Calculated properties

When Zn3Ca2 (space group Cmcm, No. 63) is calculated with DFT-r2SCAN, the G is 17.0 GPa, the Young's modulus is 44.5 GPa, the Poisson ratio (ν) is 0.31, the D_calc is 3.92 g cm⁻³, the bulk modulus −V(∂P/∂V) is 36.9 GPa and the A^U is 1.2.
We ran DFT-r2SCAN on YLuO3 (space group P63/mmc, No. 194) and found that its G is 67.2 GPa, its Young's modulus is 176 GPa, its Poisson ratio (ν) is 0.31, its D_calc is 7.08 g cm⁻³, its bulk modulus −V(∂P/∂V) is 150 GPa and its A^U is 0.14.
We ran DFT-r2SCAN on Al3FeSc4 (space group P4/mmm, No. 123) and found that its G is 37.3 GPa, its Young's modulus is 97.0 GPa, its Poisson ratio (ν) is 0.30, its D_calc is 3.54 g cm⁻³, its bulk modulus −V(∂P/∂V) is 81.2 GPa and its A^U is 3.6.
We ran DFT-r2SCAN on Al2Ca3As4 (space group Pnnm, No. 58) and found that its G is 33.9 GPa, its Young's modulus is 83.3 GPa, its Poisson ratio (ν) is 0.23, its D_calc is 3.63 g cm⁻³, its bulk modulus −V(∂P/∂V) is 46.9 GPa and its A^U is 1.0. In the lab, Al2Ca3As4 (C2/c) shows a density of 3.71 g/cm³ (X-ray density, X-ray diffraction).
When Cu2Pd3Mn (space group P-3m1, No. 164) is calculated with DFT-r2SCAN, the G is 51.1 GPa, the Young's modulus is 139 GPa, the Poisson ratio (ν) is 0.36, the D_calc is 10.1 g cm⁻³, the bulk modulus −V(∂P/∂V) is 162 GPa and the A^U is 4.2.
We ran r2SCAN+rVV10 on (2,2'-bipyridine)tetrachloroplatinum(IV) (space group P-1, No. 2) and found that its G is 6.3 GPa, its Young's modulus is 16.5 GPa, its Poisson ratio (ν) is 0.31, its D_calc is 2.66 g cm⁻³, its bulk modulus −V(∂P/∂V) is 13.6 GPa and its A^U is 4.2.
When C5H8N10 (space group P21) is calculated with r2SCAN+rVV10, the G is 5.3 GPa, the Young's modulus is 14.4 GPa, the Poisson ratio (ν) is 0.35, the D_calc is 1.53 g cm⁻³, the bulk modulus −V(∂P/∂V) is 14.8 GPa and the A^U is 2.1.
When Ba2IrZn2 (space group C2/m) is calculated with DFT-r2SCAN, the G is 14.5 GPa, the Young's modulus is 37.1 GPa, the Poisson ratio (ν) is 0.28, the D_calc is 6.70 g cm⁻³, the bulk modulus −V(∂P/∂V) is 27.1 GPa and the A^U is 0.23.